DFT results

F-covered Rh(111) at a coverage of 1.3 F atoms/nm², starting from the clean surface, 0.75 nm² surface cell by r2SCAN+rVV10 (remark: from a provisional projection; its electronic state is in doubt; r2SCAN+rVV10's magnetism here may be an artefact) => avg. F-Rh ICOHP (fcc hollow, added F bonded to 3 Rh) -1.31 eV, ICOBI_avg(F–Rh) for fcc-hollow F adatoms each bound to 3 Rh 0.16